Computed values

| Compound | Symmetry | Case | Theory | Remark | Result | measured |
|---|---|---|---|---|---|---|
| B20 NiSi | P213 | (001) surface, 4.5 Å film | LDA | - | density of states within about 0.2 eV of the Fermi level 0.326 states/eV per atom | - |
| titanium nitride | - | - | PBE | - | density of states within about 0.2 eV of the Fermi level 0.396 states/eV per atom; mean Fermi velocity 7.404 10⁵ m/s | - |
| (110) TaReS2Te2 surface | Imm2 | 10.2 Å film | PBEsol | - | density of states within about 0.2 eV of the Fermi level 0.476 states/eV per atom | - |
| (11-20) GeSi3C3Sn surface | P3m1 | 5.0 Å film | PBEsol | - | density of states within about 0.2 eV of the Fermi level 0.308 states/eV per atom | - |
| tetrataenite (NiFe) | - | (101) surface, 6.2 Å film | revPBE | - | density of states within about 0.2 eV of the Fermi level 0.909 states/eV per atom; spin polarisation near the Fermi level -64.96 %; largest spin moment on one atom 2.829 μB | - |
| (010) HfTa2NbC4 surface | C2/m | 4.8 Å film | r2SCAN | - | density of states within about 0.2 eV of the Fermi level 0.455 states/eV per atom | - |
| (110) chromium disulfide surface | I-42d | 7.2 Å film | PBE | - | density of states within about 0.2 eV of the Fermi level 0.330 states/eV per atom; spin polarisation near the Fermi level 99.99 %; largest spin moment on one atom 2.269 μB | - |
| TiW | Cmmm | (010) surface, 9.0 Å film | PBEsol | - | density of states within about 0.2 eV of the Fermi level 1.413 states/eV per atom | - |
| (110) ScVMnCo surface | P4mm | 4.1 Å film | PBE | doubtful | density of states within about 0.2 eV of the Fermi level 1.048 states/eV per atom | - |
| Fe | Im-3m | (110) surface, 13.6 Å film | WC | - | density of states within about 0.2 eV of the Fermi level 1.032 states/eV per atom; spin polarisation near the Fermi level 26.54 %; largest spin moment on one atom 2.258 μB | - |
| manganese phosphide | Pnma | - | LDA | - | density of states within about 0.2 eV of the Fermi level 1.046 states/eV per atom | - |
| (100) TiIrO4 surface | Cmmm | 12.7 Å film | r²SCAN+D3(BJ)-ATM | - | density of states within about 0.2 eV of the Fermi level 0.444 states/eV per atom | - |
| HfVSe4 | P21/c | (001) surface, 6.0 Å film | r2SCAN | - | density of states within about 0.2 eV of the Fermi level 0.257 states/eV per atom; spin polarisation near the Fermi level 82.02 %; largest spin moment on one atom 1.265 μB | - |
| HfTiSi | Cmcm | - | LDA | - | density of states within about 0.2 eV of the Fermi level 1.251 states/eV per atom | - |
| HfTaC2 | P4/mmm | (110) surface, 11.3 Å film | PBE | - | density of states within about 0.2 eV of the Fermi level 0.312 states/eV per atom | - |
| L12-ordered Fe3Pt | - | - | WC | - | density of states within about 0.2 eV of the Fermi level 1.224 states/eV per atom; mean Fermi velocity 3.039 10⁵ m/s; spin polarisation near the Fermi level -27.83 %; largest spin moment on one atom 2.531 μB | ordered moment 2.7 μB (ordered fcc, for Fe) |
| SnSb | P4/mmm | (100) surface, 12.4 Å film | LDA | - | density of states within about 0.2 eV of the Fermi level 0.657 states/eV per atom | - |
| (100) Co2ZrSi2 surface | I4/mmm | 5.6 Å film | PBEsol | - | density of states within about 0.2 eV of the Fermi level 1.066 states/eV per atom | - |
| CuZnS4 | P21/c | (001) surface, 11.9 Å film | PBE | - | density of states within about 0.2 eV of the Fermi level 0.385 states/eV per atom | - |
| Lu | P63/mmc | (0001) surface, 10.9 Å film | r2SCAN | - | density of states within about 0.2 eV of the Fermi level 2.280 states/eV per atom | - |
| AgIn | P3m1 | (11-20) surface, 6.5 Å film | PBE | - | density of states within about 0.2 eV of the Fermi level 0.379 states/eV per atom | - |
| (100) Ni3Te2 surface | P21/m | 12.2 Å film | PBE | - | density of states within about 0.2 eV of the Fermi level 1.001 states/eV per atom | - |
| (001) B27 titanium monosilicide surface | - | 19.9 Å film | LDA | - | density of states within about 0.2 eV of the Fermi level 0.602 states/eV per atom | - |
| (001) InGaBi2 surface | P-4m2 | 19.0 Å film | PBEsol | doubtful: the k-mesh, or the interpolation on it, may be too coarse | density of states within about 0.2 eV of the Fermi level 0.277 states/eV per atom | - |
| CoAl6 | C2/m | - | optB88-vdW | - | density of states within about 0.2 eV of the Fermi level 0.438 states/eV per atom | - |
| (110) TiCo surface | Pm-3m | 8.3 Å film | PBEsol | doubtful | density of states within about 0.2 eV of the Fermi level 0.858 states/eV per atom; spin polarisation near the Fermi level 4.24 %; largest spin moment on one atom 0.246 μB | - |
| (100) CoNiSi4 surface | Pmmn | 7.5 Å film | PBEsol | - | density of states within about 0.2 eV of the Fermi level 0.406 states/eV per atom | - |
| CuZnAl4 | I422 | (100) surface, 9.1 Å film | PBEsol | - | density of states within about 0.2 eV of the Fermi level 0.392 states/eV per atom | - |
| PdNiGe2 | Pmn21 | - | PBEsol | - | density of states within about 0.2 eV of the Fermi level 0.331 states/eV per atom; shear modulus (Hill average) 53.86 GPa; Young's modulus (Hill average) 143.7 GPa | - |
| (010) MnP-type palladium monosilicide surface | Pnma | 6.9 Å film | PBE | doubtful | density of states within about 0.2 eV of the Fermi level 0.412 states/eV per atom | - |
| Pt2GeSi | P21/m | - | LDA | - | density of states within about 0.2 eV of the Fermi level 0.248 states/eV per atom | - |
| Ta2NbN3 | - | slab cut parallel to the (10-10) plane, about 9 Å thick (on the ordered crystal's own axes), with C for the outermost N | PBEsol | - | density of states within about 0.2 eV of the Fermi level 0.425 states/eV per atom | - |